Calculated properties

1. AuLiF6 (R-3, #148): r²SCAN net moment 0.00 μB/atom
2. CdCa2As2 (Cmc21, #36): r²SCAN+rVV10 net moment 0.00 μB/atom
3. Cs2GeCl6 (Fm-3m, #225): rev-vdW-DF2 net moment 0.00 μB/atom
4. InTi2N (R-3m, #166): r²SCAN net moment 0.00 μB/atom
5. CuBiLi2I6 (R3, #146): r²SCAN+D4 net moment 0.00 μB/atom
6. MgWO4 (Pbcn): r²SCAN+rVV10 net moment 0.00 μB/atom
7. Bi2Ca2Ba (Cmc21, #36): r²SCAN+rVV10 net moment 0.00 μB/atom
8. HgRb2S2 (Pbam, #55): r²SCAN+rVV10 net moment 0.00 μB/atom
9. Li2BiSBr3 (P3m1): r²SCAN+D4 net moment 0.00 μB/atom
10. CdMoTi2 (P4/mmm, #123): r²SCAN+rVV10 net moment 0.00 μB/atom
11. Sn2Hg2Sr (I4/mmm, #139): GGA-PBEsol net moment 0.00 μB/atom
12. PdAgH (R3m): r²SCAN net moment 0.00 μB/atom
13. KAlF4 (P4/mbm): r²SCAN+rVV10 net moment 0.00 μB/atom
14. CsCaI3 (I4/mcm): r²SCAN+rVV10 net moment 0.00 μB/atom
15. PtIr8Rh (P4/m, #83): r²SCAN net moment 0.00 μB/atom
16. NbAsO4 (C2/c, #15): r²SCAN net moment 0.00 μB/atom